DFT results

[r2SCAN ΔSCF on r2SCAN+rVV10 geometries] bare Si(100) p(2×2) surface with tilted dimers, Cl atom (bonded to Si of the surface) of reacted SiCl2 (split into ClSi (on Si) and Cl (on Si)), coverage 0.85 × 10¹⁴ cm⁻² (remark: its lab check passed, but had no case like this; other products may be lower): Cl 2p3/2 BE (vs. E_vac of the adsorbate-free surface, one-point calibration to experiment) = 204.03 eV